| formula | symmetry | method | electronic density of states near the Fermi level (within about 0.2 eV) [states/eV per atom] | spin polarisation near the Fermi level [%] | Hill shear modulus [GPa] | Young's modulus E in the Hill approximation [GPa] | C$_{11}$ [GPa] | C$_{12}$ [GPa] |
|---|---|---|---|---|---|---|---|---|
| VPtS2Se2 | P3m1 | rVV10 | 0.460 | 75.19 | 19.51 | 51.19 | 113.0 | 52.22 |